Calculated properties

| compound | space group | case | functional | calculated band gap [eV] |
|---|---|---|---|---|
| ordered Sc<sub>0.25</sub>In<sub>0.25</sub>Ga<sub>0.5</sub>N | P2/m | uniaxial strain ∥ [001]: +3% | HSE06 | 1.78 |
| CsCuS | Cmcm | uniaxial strain ∥ [010]: -1.2% | PBEsol | 1.46 |